DFT results

V₂Cr₂Cs₂O₉ (space group P1) by PBE+U → volume 20.9 Å³/atom